Relaxed structures from a DFT study of Cu substituting for Al at the coincidence interface of NiAl(110) with Ru(0001)

They can include metastable forms and reference structures, such as a clean host or a free molecule. Learned potentials proposed many of the starting structures, and made any amorphous part.

A slab (Al55CuNi56Ru60), relaxed in r2SCAN with the first 31 atoms held:
172
Lattice="0 8.0993 0 -11.4542 -4.0497 0 0 0 33.82" pbc="T T F"
Ru -9.828 -2.691 12.832
Ru -7.493 -1.33 12.831
Ru -9.79 0.003 12.825
Ru -7.493 1.337 12.831
Ru -2.93 1.274 12.824
Ru -9.828 2.698 12.832
Ru -0.677 2.729 12.812
Ru -5.188 2.769 12.822
Ru -7.566 4.053 12.847
Ru -5.188 5.337 12.822
Ru -0.677 5.376 12.812
Ru -2.93 6.832 12.824
Ru -5.289 0.003 12.898
Ru -0.582 0.003 12.871
Ru -2.924 4.053 12.949
Al -11.429 -2.158 15.034
Al -8.602 -2.04 15.035
Al -5.777 -1.868 15.041
Al -5.777 1.874 15.041
Al -8.602 2.047 15.035
Al -11.429 2.165 15.034
Al -2.874 2.255 15.046
Al -2.874 5.851 15.046
Ni -7.287 0.003 15.085
Ni -4.118 0.003 15.106
Ni -1.669 0.003 15.1
Ni -9.928 4.053 15.083
Ni -4.55 4.053 15.07
Ni -1.196 4.053 15.053
Ni -7.091 4.053 15.24
Ni -10.062 0.003 15.262
Ru -8.252 -2.7 6.514
Ru -5.96 -1.351 6.515
Ru -10.544 -1.344 6.513
Ru -8.248 0.005 6.512
Ru -3.678 0.005 6.517
Ru -10.544 1.349 6.513
Ru -5.961 1.356 6.516
Ru -1.382 1.355 6.516
Ru -8.252 2.705 6.513
Ru -3.671 2.696 6.516
Ru -10.537 4.054 6.505
Ru -5.963 4.055 6.52
Ru -1.384 4.054 6.51
Ru -3.672 5.408 6.516
Ru -1.383 6.75 6.516
Ru -9.795 -2.694 8.587
Ru -7.506 -1.348 8.593
Ru -9.793 0.002 8.575
Ru -5.219 0.002 8.581
Ru -0.631 0.002 8.588
Ru -7.505 1.353 8.594
Ru -2.922 1.353 8.587
Ru -9.795 2.698 8.587
Ru -5.213 2.705 8.592
Ru -0.631 2.7 8.582
Ru -7.505 4.052 8.575
Ru -2.928 4.052 8.589
Ru -5.214 5.399 8.595
Ru -0.631 5.405 8.582
Ru -2.923 6.752 8.585
Ru -8.268 -2.701 10.734
Ru -10.56 -1.337 10.742
Ru -5.967 -1.349 10.731
Ru -8.263 0.002 10.733
Ru -3.708 0.003 10.701
Ru -10.56 1.343 10.742
Ru -1.39 1.345 10.745
Ru -5.967 1.355 10.73
Ru -8.268 2.706 10.734
Ru -3.672 2.701 10.744
Ru -10.546 4.052 10.7
Ru -5.995 4.053 10.741
Ru -1.402 4.053 10.681
Ru -3.672 5.404 10.743
Ru -1.39 6.759 10.746
Ni -10.042 -2.045 17.095
Ni -7.159 -2.002 17.097
Al -8.601 0.003 17.135
Al -5.715 0.003 17.075
Al -0.04 0.003 17.059
Ni -7.159 2.008 17.097
Ni -4.301 2.038 17.065
Ni -1.449 2.039 17.063
Ni -10.042 2.052 17.095
Al -8.591 4.053 17.119
Al -2.874 4.053 17.073
Ni -4.3 6.068 17.065
Ni -1.449 6.067 17.062
Al -2.88 0.004 17.16
Al -5.723 4.053 17.169
Al -0.025 4.053 17.156
Al -8.602 -2.022 19.128
Al -5.728 -2.018 19.13
Ni -10.039 0.004 19.141
Ni -7.155 0.004 19.114
Ni -4.31 0.004 19.14
Ni -1.439 0.004 19.131
Al -8.602 2.029 19.128
Al -5.728 2.025 19.13
Al -2.874 2.029 19.124
Al -0.021 2.024 19.126
Ni -10.045 4.053 19.103
Ni -7.168 4.053 19.144
Ni -4.288 4.053 19.13
Ni -1.457 4.054 19.127
Al -2.874 6.078 19.124
Al -0.021 6.082 19.125
Ni -10.033 -2.02 21.15
Ni -7.171 -2.023 21.152
Al -8.598 0.004 21.154
Al -5.739 0.003 21.159
Al -2.873 0.003 21.159
Al -0.009 0.004 21.154
Ni -10.034 2.027 21.15
Ni -7.171 2.03 21.153
Ni -4.3 2.028 21.166
Ni -1.447 2.027 21.165
Al -8.608 4.053 21.153
Al -5.735 4.054 21.154
Al -2.873 4.053 21.153
Al -0.013 4.053 21.153
Ni -4.299 6.079 21.167
Ni -1.446 6.079 21.163
Al -8.602 -2.021 23.173
Al -5.74 -2.016 23.172
Ni -10.036 0.003 23.196
Ni -7.174 0.003 23.194
Ni -4.295 0.003 23.193
Ni -1.452 0.004 23.192
Al -8.602 2.028 23.173
Al -5.74 2.022 23.172
Al -0.008 2.022 23.172
Al -2.874 2.058 23.2
Ni -10.03 4.053 23.193
Ni -7.17 4.053 23.195
Ni -4.329 4.053 23.159
Ni -1.417 4.053 23.16
Al -2.873 6.048 23.2
Al -0.008 6.084 23.172
Ni -10.038 -2.018 25.184
Ni -7.166 -2.025 25.183
Al -8.601 0.004 25.21
Al -5.731 0.003 25.211
Al -2.874 0.003 25.208
Al -0.017 0.004 25.211
Ni -10.039 2.025 25.184
Ni -7.164 2.031 25.184
Ni -4.315 2.017 25.186
Ni -1.434 2.019 25.187
Al -8.602 4.052 25.21
Al -5.711 4.053 25.194
Cu -2.874 4.053 25.154
Al -0.037 4.053 25.195
Ni -4.314 6.087 25.187
Ni -1.434 6.089 25.187
Ni -10.044 0.003 27.112
Ni -7.169 0.003 27.121
Ni -4.298 0.003 27.125
Ni -1.45 0.004 27.126
Ni -10.035 4.053 27.121
Ni -7.158 4.053 27.11
Ni -4.315 4.052 27.098
Ni -1.434 4.053 27.099
Al -8.601 -2.022 27.298
Al -5.734 -2.022 27.306
Al -8.601 2.028 27.298
Al -5.734 2.028 27.307
Al -2.875 2.046 27.269
Al -0.015 2.029 27.306
Al -2.874 6.06 27.269
Al -0.015 6.078 27.308

A slab (Al55CuNi56Ru60), relaxed in r2SCAN with the first 31 atoms held:
172
Lattice="0 8.0993 0 -11.4542 -4.0497 0 0 0 33.82" pbc="T T F"
Ru -9.828 -2.691 12.832
Ru -7.493 -1.33 12.831
Ru -9.79 0.003 12.825
Ru -7.493 1.337 12.831
Ru -2.93 1.274 12.824
Ru -9.828 2.698 12.832
Ru -0.677 2.729 12.812
Ru -5.188 2.769 12.822
Ru -7.566 4.053 12.847
Ru -5.188 5.337 12.822
Ru -0.677 5.376 12.812
Ru -2.93 6.832 12.824
Ru -5.289 0.003 12.898
Ru -0.582 0.003 12.871
Ru -2.924 4.053 12.949
Al -11.429 -2.158 15.034
Al -8.602 -2.04 15.035
Al -5.777 -1.868 15.041
Al -5.777 1.874 15.041
Al -8.602 2.047 15.035
Al -11.429 2.165 15.034
Al -2.874 2.255 15.046
Al -2.874 5.851 15.046
Ni -7.287 0.003 15.085
Ni -4.118 0.003 15.106
Ni -1.669 0.003 15.1
Ni -9.928 4.053 15.083
Ni -4.55 4.053 15.07
Ni -1.196 4.053 15.053
Ni -7.091 4.053 15.24
Ni -10.062 0.003 15.262
Ru -8.252 -2.7 6.513
Ru -5.961 -1.351 6.514
Ru -10.545 -1.344 6.512
Ru -8.248 0.006 6.511
Ru -3.678 0.005 6.516
Ru -10.544 1.349 6.512
Ru -5.961 1.356 6.514
Ru -1.382 1.355 6.515
Ru -8.252 2.705 6.512
Ru -3.671 2.697 6.515
Ru -10.537 4.054 6.504
Ru -5.963 4.055 6.519
Ru -1.384 4.055 6.509
Ru -3.672 5.409 6.515
Ru -1.382 6.751 6.515
Ru -9.795 -2.694 8.586
Ru -7.506 -1.348 8.592
Ru -9.793 0.002 8.574
Ru -5.219 0.002 8.579
Ru -0.631 0.003 8.587
Ru -7.505 1.353 8.593
Ru -2.922 1.353 8.585
Ru -9.795 2.698 8.586
Ru -5.213 2.705 8.591
Ru -0.631 2.7 8.581
Ru -7.505 4.052 8.574
Ru -2.928 4.052 8.588
Ru -5.214 5.399 8.594
Ru -0.631 5.406 8.581
Ru -2.923 6.752 8.584
Ru -8.268 -2.701 10.733
Ru -10.56 -1.337 10.742
Ru -5.967 -1.349 10.73
Ru -8.264 0.003 10.733
Ru -3.708 0.003 10.7
Ru -10.56 1.343 10.741
Ru -1.39 1.345 10.745
Ru -5.967 1.355 10.729
Ru -8.268 2.706 10.734
Ru -3.672 2.701 10.743
Ru -10.546 4.052 10.699
Ru -5.995 4.053 10.741
Ru -1.402 4.053 10.681
Ru -3.672 5.404 10.742
Ru -1.39 6.759 10.745
Ni -10.042 -2.045 17.093
Ni -7.16 -2.002 17.095
Al -8.601 0.003 17.135
Al -5.717 0.003 17.073
Al -0.038 0.003 17.057
Ni -7.16 2.008 17.095
Ni -4.301 2.038 17.066
Ni -1.449 2.038 17.065
Ni -10.041 2.052 17.093
Al -8.59 4.053 17.119
Al -2.874 4.053 17.076
Ni -4.3 6.068 17.067
Ni -1.449 6.068 17.064
Al -2.88 0.004 17.158
Al -5.723 4.053 17.171
Al -0.025 4.053 17.157
Al -8.602 -2.022 19.129
Al -5.731 -2.019 19.129
Ni -10.037 0.003 19.14
Ni -7.157 0.003 19.114
Ni -4.312 0.004 19.134
Ni -1.436 0.004 19.125
Al -8.601 2.029 19.129
Al -5.732 2.026 19.129
Al -2.874 2.03 19.123
Al -0.017 2.025 19.124
Ni -10.044 4.054 19.102
Ni -7.17 4.054 19.144
Ni -4.29 4.053 19.138
Ni -1.456 4.054 19.135
Al -2.874 6.077 19.123
Al -0.017 6.082 19.124
Ni -10.035 -2.018 21.153
Ni -7.17 -2.024 21.155
Al -8.597 0.004 21.153
Al -5.741 0.003 21.158
Al -2.873 0.004 21.152
Al -0.006 0.004 21.153
Ni -10.034 2.025 21.155
Ni -7.171 2.032 21.157
Ni -4.304 2.028 21.157
Ni -1.442 2.027 21.157
Al -8.609 4.053 21.152
Al -5.736 4.054 21.16
Al -2.872 4.053 21.163
Al -0.013 4.053 21.159
Ni -4.304 6.079 21.159
Ni -1.442 6.08 21.154
Al -8.602 -2.021 23.169
Al -5.737 -2.022 23.175
Ni -10.027 0.001 23.201
Ni -7.176 0.002 23.198
Ni -4.304 0.003 23.189
Ni -1.442 0.003 23.188
Al -8.602 2.028 23.174
Al -5.737 2.028 23.17
Al -2.871 2.028 23.177
Al -0.01 2.028 23.174
Ni -10.027 4.055 23.198
Ni -7.178 4.055 23.199
Ni -4.303 4.053 23.194
Ni -1.443 4.053 23.196
Al -2.875 6.078 23.177
Al -0.011 6.078 23.169
Ni -10.049 -2.021 25.165
Ni -7.154 -2.022 25.165
Al -8.601 -0.008 25.237
Al -5.734 0.01 25.203
Al -2.873 0.003 25.21
Al -0.014 -0.003 25.203
Ni -10.033 2.028 25.167
Ni -7.17 2.029 25.166
Ni -4.302 2.028 25.18
Ni -1.437 2.028 25.195
Al -5.734 4.047 25.204
Al -8.602 4.065 25.238
Al -2.874 4.053 25.215
Al -0.014 4.06 25.205
Ni -4.311 6.078 25.195
Ni -1.446 6.077 25.181
Ni -10.066 0.027 27.118
Ni -7.136 0.028 27.117
Ni -4.307 -0.002 27.122
Ni -1.44 0.009 27.123
Ni -10.069 4.028 27.116
Ni -7.133 4.029 27.117
Ni -1.439 4.047 27.125
Ni -4.31 4.059 27.125
Cu -8.601 -2.022 27.192
Al -11.416 -2.022 27.308
Al -5.786 -2.021 27.308
Al -8.601 2.029 27.286
Al -5.736 2.027 27.304
Al -2.873 2.028 27.305
Al -2.875 6.078 27.305
Al -0.012 6.078 27.305
